Relaxed structures from a DFT study of N on O's site near the interface of amorphous HfO2 on amorphous InGaZn4O7

They can include metastable forms and reference structures, such as a clean host or a free molecule. Learned potentials proposed many of the starting structures, and made any amorphous part.

A periodic cell (Ga11Hf40In11NO156Zn44, charge +3), relaxed in r2SCAN:
263
Lattice="11 0 0 0 11 0 0 0 26.5684" pbc="T T T"
O 4.395 8.633 0.077
O 10.947 7.128 0.564
O 2.959 6.508 0.658
In 1.407 2.562 0.836
O 9.679 9.486 0.915
Zn 0.059 10.836 1.004
O 6.644 8.964 1.067
O 1.865 10.037 1.127
Zn 7.297 7.135 1.163
O 6.139 5.564 1.336
Zn 2.817 8.405 1.34
O 5.186 0.031 1.417
Zn 5.937 1.829 1.434
O 1.296 4.518 1.463
In 7.967 10.498 1.623
Zn 3.271 0.093 2.025
O 10.826 1.592 2.015
Zn 4.418 6.115 1.985
Zn 10.141 7.911 2.197
O 7.779 1.465 2.268
O 2.598 1.865 2.448
O 5.396 3.239 2.604
Zn 5.389 9.341 2.586
O 8.871 4.142 2.684
Zn 6.902 4.396 2.722
Ga 9.273 2.379 2.774
O 8.391 7.265 2.804
O 4.165 7.895 2.865
Zn 1.435 5.225 3.199
O 3.443 5.484 3.581
O 7.056 9.999 3.592
Zn 0.961 1.863 3.71
In 3.7 3.245 3.706
O 0.077 6.532 3.652
N 4.072 10.441 3.781
O 10.251 9.194 3.915
In 9.019 5.718 4.143
Zn 5.782 0.268 4.435
O 1.706 3.571 4.396
O 9.955 1.881 4.506
Zn 8.191 8.716 4.488
O 7.062 4.872 4.639
O 2.159 8.335 4.584
Ga 3.537 6.997 4.732
Zn 10.13 10.953 4.723
Ga 0.367 7.969 4.785
O 4.949 2.042 5.028
O 1.341 0.321 5.052
Ga 2.778 10.009 5.106
Zn 6.329 3.342 5.478
O 8.257 7.202 5.675
O 5.051 7.396 5.692
Zn 1.031 4.696 5.905
O 10.039 4.967 5.867
Zn 9.556 3.072 6.109
Zn 6.509 6.141 6.112
O 8.885 10.381 6.099
O 2.406 6.093 6.24
O 6.008 10.864 6.396
Ga 1.199 1.351 6.622
O 0.084 7.921 6.591
O 7.752 2.423 6.709
Zn 4.672 1.31 6.806
Zn 5.36 8.988 6.756
O 3.316 9.529 6.847
Ga 7.699 0.509 6.941
O 0.472 3.001 6.897
O 5.326 4.485 6.863
In 9.446 6.579 7.34
O 2.85 1.155 7.415
Zn 10.2 9.569 7.376
Zn 3.699 5.277 7.515
Zn 1.964 7.659 7.571
O 0.093 0.313 7.674
O 7.592 5.541 7.957
In 6.577 3.663 8.423
O 6.346 8.351 8.352
Ga 2.671 10.473 8.445
O 5.224 2.033 8.529
Zn 0.628 3.882 8.705
O 10.681 5.572 8.723
O 7.707 0.286 8.751
O 3.473 6.907 8.832
O 9.4 8.393 8.752
O 1.458 9.112 8.816
O 2.593 4.158 8.886
Zn 3.3 2.368 9.22
Ga 0.231 0.928 9.42
Zn 4.626 8.364 9.443
Zn 5.756 0.544 9.621
In 6.728 6.473 9.616
O 4.195 10.261 9.584
O 2.034 0.784 9.826
O 10.662 2.598 9.8
In 7.72 9.356 9.8
O 5.33 4.908 10.018
In 10.956 8.945 10.308
Zn 8.276 1.373 10.422
O 7.363 3.135 10.407
O 10.106 10.877 10.371
In 3.274 5.527 10.451
Ga 10.288 5.921 10.461
O 8.431 6.132 10.87
O 6.035 8.017 10.862
O 4.06 2.11 11.058
O 0.563 7.109 11.051
O 6.911 10.991 11.09
Zn 5.572 3.372 11.36
O 8.947 8.874 11.507
In 3.309 10.991 11.501
Zn 8.419 4.279 11.633
O 10.42 4.556 11.717
Zn 10.775 2.631 11.76
O 1.58 9.8 11.925
O 2.291 4.595 12.082
O 3.706 6.899 12.105
Zn 2.057 7.959 12.175
Zn 9.433 10.636 12.24
O 9.088 1.604 12.284
Zn 2.746 2.675 12.409
Zn 8.296 7.389 12.538
Ga 5.163 7.961 12.574
O 4.714 9.771 12.594
Zn 6.41 10.79 12.935
O 1.017 1.835 12.978
Zn 0.565 5.446 13.063
O 5.146 4.023 13.165
O 6.541 7.04 13.423
O 3.671 0.936 13.466
O 8.184 4.113 13.561
Zn 3.496 5.144 13.602
Zn 1.05 10.882 13.686
O 6.537 1.623 13.771
Ga 8.273 2.279 13.849
O 1.377 7.12 13.778
O 9.546 6.664 13.864
O 10.212 9.991 13.89
Zn 6.487 5.097 13.97
Zn 10.727 8.131 14.299
O 7.157 9.596 14.29
O 2.966 3.206 14.385
O 10.943 4.272 14.635
Zn 4.086 10.265 14.565
Hf 4.822 2.258 14.687
O 4.511 8.241 14.715
O 2.192 9.744 14.871
Hf 1.141 2.699 14.99
O 9.313 1.533 15.174
Hf 9.284 5.259 15.32
O 3.118 5.77 15.429
Hf 2.571 7.724 15.406
Hf 8.737 10.339 15.368
Hf 6.525 7.851 15.523
O 0.97 0.867 15.62
O 7.269 5.9 15.611
O 4.761 0.675 15.987
O 5.122 3.768 16.041
O 0.626 8.007 16.133
O 8.486 8.348 16.104
O 8.207 3.767 16.232
O 7.521 0.482 16.528
O 10.219 10.036 16.675
O 1.86 3.318 16.812
Hf 1.308 10.274 16.864
O 5.372 6.561 17.006
O 5.881 9.099 17.01
Hf 3.404 4.654 17.121
O 9.83 6.007 17.114
Hf 8.733 2.069 17.201
O 2.893 8.764 17.178
Hf 6.611 4.728 17.371
Hf 10.102 8.01 17.469
Hf 5.836 0.065 17.651
O 1.961 0.677 18.098
O 10.255 3.488 18.085
Hf 4.468 7.928 18.176
O 10.166 1.02 18.296
O 7.248 2.863 18.318
O 2.969 6.229 18.329
Hf 0.939 2.296 18.518
O 4.898 4.272 18.504
O 0.346 9.361 18.643
O 7.701 5.839 18.756
O 8.757 8.639 18.919
O 7.494 0.267 18.988
O 4.712 9.881 18.962
O 5.095 1.49 19.207
O 2.321 3.79 19.237
Hf 9.588 5.108 19.191
O 0.256 6.794 19.303
Hf 9.35 10.575 19.565
O 5.622 7.398 19.818
Hf 4.19 3.224 20.085
Hf 1.842 5.667 20.084
Hf 7.2 1.982 20.268
Hf 7.658 7.625 20.257
O 8.641 3.635 20.379
Hf 1.075 8.778 20.377
O 0.633 1.98 20.52
O 2.737 7.56 20.645
O 2.401 10.297 20.623
Hf 4.361 10.963 20.563
O 8.978 1.131 20.814
O 10.949 4.654 20.753
O 8.97 6.364 20.976
O 5.906 3.391 21.115
O 10.872 10.339 21.053
O 3.342 1.661 21.199
O 3.594 5.008 21.199
O 8.352 9.508 21.283
O 6.18 0.511 21.421
Hf 10.015 2.737 21.561
Hf 4.698 7.353 21.653
Hf 1.585 0.722 21.865
O 4.741 9.415 21.875
O 6.734 7.94 22.135
O 10.971 7.965 22.053
O 1.407 5.916 22.329
Hf 10.235 5.899 22.485
O 5.79 5.866 22.649
Hf 6.658 9.993 22.639
O 7.902 2.527 22.704
O 1.75 3.222 22.944
Hf 9.946 9.841 22.871
O 10.828 1.159 22.957
Hf 6.533 4.036 22.96
Hf 2.956 4.674 23.135
O 1.53 9.74 23.07
O 10.33 3.929 23.211
O 3.587 7.267 23.359
O 8.306 5.441 23.532
Hf 1.562 7.708 23.453
O 8.312 10.858 23.546
O 4.63 3.482 23.627
O 2.353 0.977 23.827
O 8.884 8.211 23.762
Hf 7.125 7.081 24.094
O 5.745 0.637 24.254
Hf 0.554 2.47 24.481
O 10.989 6.726 24.496
O 6.102 8.897 24.468
Hf 7.753 1.44 24.647
Hf 4.049 1.89 24.84
O 10.735 9.717 24.827
Zn 9.124 4.091 24.865
O 2.487 5.655 24.868
O 7.163 3.528 24.993
O 9.528 2.145 25.133
Hf 1.822 10.424 25.107
O 5.622 6.105 25.258
O 2.145 8.386 25.279
Hf 3.924 7.143 25.453
O 2.419 2.918 25.597
O 10.999 4.105 25.743
Hf 9.85 8.104 25.663
O 3.687 0.053 25.76
O 0.768 0.944 26.039
O 8.122 7.122 25.964
Hf 5.565 10.191 26.007
O 7.354 0.274 26.287
Zn 5.914 4.425 26.272
O 5.154 2.628 26.388
Hf 1.088 5.668 26.383

A periodic cell (Ga11Hf40In11NO156Zn44, charge +3, net moment 2 μB), relaxed in r2SCAN:
263
Lattice="11 0 0 0 11 0 0 0 26.5684" pbc="T T T"
O 4.409 8.742 0.346
O 0.186 7.276 0.62
O 6.914 8.996 0.648
O 3.066 6.565 0.676
In 1.245 2.645 0.823
Zn 2.373 8.366 0.925
O 9.672 9.504 0.899
Zn 10.966 10.919 0.892
Zn 7.393 7.076 1.047
O 1.73 10.098 1.056
O 6.121 5.625 1.323
Zn 3.26 0.236 1.39
Zn 5.848 1.925 1.429
O 1.451 4.581 1.467
O 5.178 0.083 1.559
In 7.969 10.562 1.563
Zn 4.259 5.578 1.899
O 10.653 1.618 1.974
Zn 5.555 9.099 2.009
Zn 10.156 7.921 2.199
O 2.473 1.751 2.379
O 5.07 3.505 2.421
O 7.569 1.407 2.553
O 8.754 4.091 2.668
Zn 6.78 4.425 2.713
O 8.408 7.216 2.742
Ga 9.137 2.34 2.861
Zn 1.402 5.224 3.226
O 4.103 9.029 3.33
O 6.957 9.787 3.394
Zn 0.865 1.752 3.645
In 3.568 3.079 3.699
O 3.343 5.589 3.651
O -0.001 6.44 3.704
O 10.228 9.121 3.922
N 3.974 10.094 3.973
In 8.931 5.654 4.131
Zn 5.969 0.269 4.166
O 1.62 3.473 4.369
Zn 8.123 8.611 4.396
O 9.916 1.81 4.526
O 6.966 4.786 4.63
O 2.09 8.207 4.722
Ga 0.268 7.867 4.837
Zn 10.076 10.871 4.756
O 4.951 1.894 4.855
O 1.245 0.243 5.081
Ga 3.321 6.761 5.103
Ga 2.531 9.895 5.337
Zn 6.236 3.254 5.483
O 8.156 7.134 5.634
O 4.937 7.307 5.723
Zn 0.887 4.569 5.884
O 9.917 4.89 5.875
Zn 9.457 2.995 6.144
Zn 6.419 6.06 6.101
O 8.826 10.29 6.09
O 5.999 10.775 6.184
O 2.245 5.893 6.41
Ga 1.121 1.321 6.647
O 10.963 7.833 6.63
Zn 4.613 1.122 6.686
O 7.671 2.335 6.682
Zn 5.354 8.935 6.719
Ga 7.62 0.415 6.913
O 0.367 2.951 6.929
O 5.249 4.408 6.853
O 3.385 9.604 6.908
In 9.331 6.533 7.338
O 2.793 1.135 7.367
Zn 10.123 9.516 7.437
Zn 3.655 5.14 7.645
O 0.003 0.279 7.672
O 7.556 5.447 7.947
Zn 1.534 7.261 7.97
O 6.26 8.263 8.321
O 5.184 1.906 8.407
In 6.506 3.567 8.412
Ga 2.603 10.385 8.495
O 7.605 0.188 8.715
Zn 0.611 3.874 8.73
O 10.858 5.707 8.67
O 9.308 8.325 8.776
O 1.323 9.053 8.796
O 3.333 6.813 8.896
O 2.559 4.066 8.952
Zn 3.284 2.268 9.172
Ga 0.173 0.917 9.414
Zn 4.554 8.269 9.433
Zn 5.675 0.496 9.631
In 6.705 6.403 9.609
O 4.131 10.173 9.61
O 1.976 0.716 9.793
O 10.634 2.598 9.79
In 7.632 9.293 9.821
O 5.298 4.837 9.972
Zn 8.228 1.309 10.416
O 7.339 3.084 10.375
Ga 10.303 5.931 10.435
In 10.897 8.973 10.396
O 10.016 10.894 10.358
In 3.269 5.442 10.529
O 8.444 6.096 10.817
O 6.016 7.957 10.833
O 4.067 2.04 10.991
O 0.553 7.119 11.049
O 6.864 10.964 11.089
Zn 5.565 3.299 11.367
O 8.915 8.864 11.512
In 3.3 10.952 11.537
Zn 8.424 4.242 11.603
O 10.428 4.552 11.67
Zn 10.769 2.621 11.765
O 1.543 9.776 11.905
O 2.264 4.551 12.124
O 3.705 6.873 12.1
Zn 2.066 7.945 12.18
O 9.066 1.612 12.274
Zn 9.358 10.642 12.26
Zn 2.761 2.627 12.412
Zn 8.306 7.36 12.545
Ga 5.157 7.936 12.584
O 4.696 9.723 12.581
O 1.012 1.816 12.968
Zn 6.352 10.784 12.952
O 5.133 4.007 13.137
Zn 0.529 5.451 13.076
O 3.723 0.948 13.433
O 6.553 7.018 13.4
O 8.18 4.115 13.529
Zn 3.476 5.103 13.636
Zn 1.023 10.876 13.704
O 6.544 1.621 13.769
O 1.386 7.116 13.78
Ga 8.273 2.289 13.856
O 9.575 6.658 13.855
O 10.2 9.979 13.863
Zn 6.482 5.076 13.962
Zn 10.75 8.134 14.324
O 7.159 9.593 14.278
O 2.96 3.196 14.418
O 10.924 4.27 14.631
Zn 4.077 10.264 14.601
Hf 4.815 2.233 14.68
O 4.524 8.202 14.714
O 2.185 9.733 14.867
Hf 1.135 2.7 14.988
O 9.328 1.536 15.164
Hf 9.292 5.28 15.349
O 3.115 5.765 15.436
Hf 2.579 7.722 15.417
Hf 8.74 10.339 15.36
Hf 6.506 7.847 15.519
O 0.989 0.867 15.609
O 7.273 5.9 15.595
O 4.765 0.682 16.009
O 5.125 3.775 16.02
O 8.479 8.352 16.102
O 8.221 3.773 16.22
O 0.648 7.969 16.16
O 7.541 0.485 16.531
O 10.248 10.028 16.618
O 1.834 3.323 16.82
Hf 1.321 10.291 16.867
O 5.397 6.576 17.018
O 5.885 9.11 17.005
Hf 3.406 4.624 17.094
O 9.84 6.048 17.136
Hf 8.757 2.076 17.2
O 2.913 8.78 17.185
Hf 6.615 4.73 17.363
Hf 10.085 8.069 17.442
Hf 5.859 0.071 17.649
O 1.96 0.703 18.098
O 10.266 3.527 18.076
Hf 4.481 7.937 18.188
O 10.175 1.052 18.299
O 7.271 2.868 18.319
O 2.989 6.22 18.296
Hf 0.931 2.316 18.521
O 4.903 4.264 18.488
O 7.7 5.812 18.739
O 0.323 9.422 18.655
O 8.764 8.689 18.927
O 7.517 0.282 19.001
O 4.735 9.892 18.962
O 5.111 1.504 19.212
O 2.339 3.798 19.245
Hf 9.571 5.112 19.171
O 0.347 6.887 19.386
Hf 9.394 10.625 19.559
O 5.682 7.451 19.831
Hf 1.914 5.702 20.047
Hf 4.209 3.236 20.079
Hf 7.226 1.993 20.268
Hf 7.692 7.714 20.3
O 8.651 3.656 20.394
Hf 1.073 8.759 20.361
O 0.645 2.009 20.544
Hf 4.363 10.983 20.543
O 2.816 7.608 20.564
O 2.409 10.303 20.585
O 10.968 4.686 20.75
O 8.997 1.133 20.848
O 9.027 6.429 20.911
O 5.926 3.411 21.107
O 10.899 10.345 21.076
O 3.344 1.674 21.2
O 3.647 5.07 21.162
O 8.382 9.537 21.328
O 6.191 0.526 21.422
Hf 10.013 2.747 21.57
Hf 4.72 7.414 21.643
Hf 1.601 0.708 21.833
O 4.739 9.466 21.885
O 10.961 8.012 22.139
O 6.743 8.005 22.193
O 1.465 6.015 22.324
Hf 10.308 5.896 22.384
O 7.917 2.548 22.696
O 5.745 5.906 22.682
Hf 6.599 10.077 22.699
Hf 6.606 4.098 22.922
Hf 9.895 9.906 22.864
O 10.87 1.188 22.967
O 1.882 3.393 23.05
Hf 3.106 4.828 23.131
O 1.647 9.773 23.073
O 10.373 3.966 23.219
O 3.6 7.345 23.35
O 8.331 5.53 23.379
Hf 1.574 7.762 23.5
O 4.705 3.537 23.642
O 8.287 10.907 23.604
O 2.365 1.05 23.82
O 8.819 8.341 23.893
Hf 7.171 7.068 24.079
O 5.73 0.564 24.238
Hf 0.595 2.559 24.437
Hf 7.812 1.592 24.633
O 0.062 6.758 24.589
O 5.852 8.812 24.554
Hf 4.015 2.015 24.84
O 10.81 9.697 24.803
O 7.228 3.657 24.946
Zn 9.184 4.23 24.905
O 2.63 5.782 24.904
O 9.568 2.186 25.113
Hf 1.798 10.512 25.054
O 5.679 6.165 25.292
O 2.274 8.495 25.325
Hf 4.102 7.331 25.443
O 2.424 2.972 25.661
Hf 9.876 8.11 25.687
O 0.041 4.152 25.814
O 3.67 0.157 25.865
O 8.312 6.856 25.915
O 0.754 1.019 26.006
Hf 5.616 10.302 25.963
Zn 5.963 4.447 26.228
O 5.165 2.655 26.346
Hf 1.195 5.71 26.344
O 7.282 0.521 26.358

A periodic cell (Ga11Hf40In11NO156Zn44, charge +2, net moment 1 μB), relaxed in r2SCAN:
263
Lattice="11 0 0 0 11 0 0 0 26.5684" pbc="T T T"
O 4.37 8.747 0.165
O 0.193 7.287 0.619
O 3.041 6.542 0.676
O 6.844 8.971 0.804
In 1.351 2.6 0.852
Zn 2.175 8.288 0.891
O 9.639 9.507 0.881
Zn 10.936 10.923 0.889
O 1.725 10.086 1.009
Zn 7.377 7.073 1.07
O 6.119 5.604 1.316
Zn 3.293 0.173 1.409
O 5.231 0.057 1.501
Zn 5.8 1.964 1.452
O 1.392 4.562 1.458
In 7.905 10.604 1.556
Zn 4.259 5.535 1.918
Zn 5.301 9.001 1.877
O 10.723 1.633 1.956
O 7.629 1.605 2.212
Zn 10.143 7.97 2.219
O 2.527 1.696 2.388
O 5.045 3.532 2.472
O 8.803 4.186 2.612
Ga 9.179 2.426 2.728
Zn 6.803 4.421 2.721
O 8.394 7.214 2.758
Zn 1.4 5.224 3.228
O 4.335 8.812 3.448
O 3.334 5.608 3.632
Zn 0.842 1.655 3.687
O 0.021 6.486 3.706
O 7.583 10.239 3.671
In 3.566 3.01 3.757
O 10.24 9.149 3.916
In 8.993 5.644 4.144
N 4.263 9.996 4.087
Zn 5.915 0.087 4.302
O 1.607 3.463 4.338
Zn 8.129 8.508 4.324
O 9.818 1.808 4.43
Zn 9.451 10.879 4.512
O 7.021 4.776 4.633
O 2.121 8.24 4.687
Ga 0.307 7.944 4.832
O 4.978 1.896 4.912
Ga 3.37 6.827 5.03
O 1.492 0.336 5.052
Ga 2.717 9.923 5.238
Zn 6.269 3.252 5.484
O 8.203 7.124 5.637
O 4.959 7.273 5.806
Zn 0.941 4.558 5.895
O 9.969 4.869 5.877
Zn 9.492 2.96 6.094
Zn 6.456 6.042 6.126
O 8.911 10.433 6.279
O 5.995 10.771 6.338
O 2.294 5.931 6.372
Ga 1.207 1.265 6.632
O 0.034 7.851 6.641
Zn 4.657 1.193 6.748
O 7.693 2.368 6.728
Zn 5.309 8.924 6.793
O 0.399 2.883 6.894
O 5.273 4.385 6.86
Ga 7.615 0.462 7.018
O 3.283 9.476 6.954
In 9.389 6.53 7.348
Zn 10.179 9.526 7.428
O 2.863 1.129 7.451
Zn 3.682 5.156 7.609
O 0.257 0.158 7.75
Zn 1.813 7.492 7.759
O 7.552 5.484 7.943
In 6.548 3.59 8.423
O 6.301 8.289 8.368
O 5.232 1.942 8.475
Ga 2.601 10.407 8.513
Zn 0.6 3.82 8.7
O 10.697 5.547 8.709
O 7.625 0.235 8.814
O 9.349 8.328 8.783
O 2.555 4.076 8.925
O 3.431 6.821 8.869
O 1.447 8.994 8.948
Zn 3.308 2.289 9.202
Ga 0.225 0.875 9.463
Zn 4.578 8.305 9.473
In 6.7 6.419 9.617
O 4.156 10.198 9.628
Zn 5.682 0.519 9.703
O 10.64 2.547 9.797
In 7.658 9.306 9.836
O 2.02 0.729 9.881
O 5.301 4.85 9.994
O 7.347 3.101 10.409
In 10.894 8.9 10.382
O 10.057 10.843 10.38
Zn 8.231 1.327 10.455
In 3.253 5.455 10.495
Ga 10.266 5.872 10.452
O 8.412 6.085 10.861
O 6.019 7.957 10.87
O 4.087 2.056 11.024
O 0.517 7.051 11.102
O 6.88 10.955 11.148
Zn 5.563 3.331 11.369
O 8.912 8.837 11.527
Zn 8.401 4.237 11.647
In 3.29 10.941 11.554
O 10.398 4.513 11.711
Zn 10.769 2.598 11.767
O 1.538 9.761 11.955
O 2.26 4.55 12.104
O 3.693 6.857 12.112
Zn 2.054 7.93 12.182
O 9.074 1.592 12.299
Zn 9.365 10.615 12.255
Zn 2.759 2.629 12.406
Zn 8.282 7.34 12.552
Ga 5.146 7.924 12.591
O 4.679 9.71 12.608
O 1.017 1.806 12.979
Zn 6.338 10.771 12.983
Zn 0.53 5.449 13.059
O 5.133 4.003 13.159
O 6.531 7.008 13.43
O 3.722 0.938 13.455
O 8.174 4.102 13.575
Zn 3.471 5.112 13.617
Zn 1.018 10.857 13.703
O 6.542 1.612 13.799
O 1.377 7.108 13.794
Ga 8.272 2.271 13.874
O 9.553 6.649 13.872
O 10.186 9.971 13.881
Zn 6.469 5.065 13.996
Zn 10.735 8.122 14.322
O 7.141 9.578 14.305
O 2.957 3.201 14.413
O 10.931 4.268 14.639
Zn 4.065 10.258 14.615
Hf 4.808 2.232 14.682
O 4.506 8.2 14.745
O 2.175 9.731 14.892
Hf 1.135 2.693 14.982
O 9.323 1.531 15.191
Hf 9.288 5.258 15.348
O 3.113 5.759 15.435
Hf 2.566 7.714 15.425
Hf 8.73 10.33 15.371
Hf 6.501 7.839 15.527
O 0.977 0.866 15.622
O 7.271 5.893 15.618
O 4.752 0.687 16.028
O 5.13 3.776 16.033
O 8.47 8.343 16.112
O 8.214 3.764 16.248
O 0.633 7.965 16.163
O 7.521 0.484 16.53
O 10.229 10.021 16.634
O 1.844 3.312 16.818
Hf 1.304 10.284 16.869
O 5.387 6.568 17.024
O 5.877 9.105 17.015
Hf 3.405 4.625 17.093
O 9.827 6.033 17.139
Hf 8.74 2.061 17.224
O 2.89 8.772 17.203
Hf 6.61 4.727 17.373
Hf 10.079 8.052 17.448
Hf 5.846 0.072 17.654
O 1.963 0.684 18.104
O 10.27 3.519 18.081
Hf 4.47 7.938 18.181
O 10.179 1.044 18.3
O 7.264 2.887 18.344
O 2.975 6.216 18.299
Hf 0.935 2.302 18.51
O 4.898 4.269 18.494
O 0.309 9.411 18.66
O 7.697 5.849 18.765
O 8.742 8.682 18.915
O 7.525 0.31 18.989
O 4.736 9.884 18.975
O 5.1 1.497 19.211
O 2.335 3.79 19.239
Hf 9.587 5.109 19.17
O 0.326 6.87 19.359
Hf 9.386 10.613 19.556
O 5.635 7.41 19.824
Hf 1.895 5.692 20.043
Hf 4.201 3.226 20.073
Hf 7.67 7.641 20.236
Hf 7.229 1.998 20.294
O 8.66 3.66 20.393
Hf 1.07 8.764 20.363
O 0.656 2 20.533
O 2.785 7.588 20.598
O 2.413 10.296 20.611
Hf 4.369 10.975 20.559
O 10.975 4.681 20.739
O 9.005 1.134 20.841
O 9.03 6.414 20.914
O 5.913 3.423 21.1
O 10.9 10.35 21.065
O 3.352 1.669 21.209
O 3.618 5.046 21.174
O 8.382 9.527 21.306
O 6.195 0.517 21.414
Hf 10.03 2.747 21.552
Hf 4.708 7.391 21.651
Hf 1.605 0.719 21.847
O 4.762 9.439 21.877
O 6.762 7.951 22.131
O 10.962 8.006 22.109
O 1.438 5.987 22.334
Hf 10.28 5.894 22.403
Hf 6.676 10.009 22.623
O 7.883 2.549 22.662
O 5.73 5.906 22.697
Hf 6.572 4.097 22.926
Hf 9.922 9.913 22.86
O 10.86 1.175 22.962
O 1.817 3.319 22.993
Hf 3.025 4.76 23.118
O 1.603 9.768 23.08
O 10.344 3.958 23.201
O 8.317 5.523 23.394
O 3.589 7.352 23.372
Hf 1.558 7.752 23.482
O 8.291 10.916 23.543
O 4.664 3.537 23.629
O 2.372 1.024 23.828
O 8.844 8.333 23.857
Hf 7.168 7.085 24.077
O 5.684 0.656 24.246
Hf 0.549 2.541 24.456
O 6.029 8.9 24.47
Hf 7.784 1.567 24.593
O 0.031 6.761 24.568
Hf 4.022 2 24.837
O 10.778 9.735 24.812
O 7.188 3.636 24.935
Zn 9.142 4.212 24.885
O 2.572 5.729 24.891
O 9.538 2.173 25.094
Hf 1.793 10.503 25.074
O 5.674 6.199 25.293
O 2.192 8.454 25.32
Hf 4.016 7.243 25.454
O 2.381 2.994 25.625
Hf 9.866 8.136 25.679
O 10.972 4.164 25.774
O 3.657 0.168 25.873
O 8.284 6.919 25.919
Hf 5.614 10.307 25.901
O 0.747 1.017 26.002
O 7.329 0.391 26.238
Zn 5.957 4.457 26.228
Hf 1.139 5.665 26.335
O 5.105 2.69 26.371
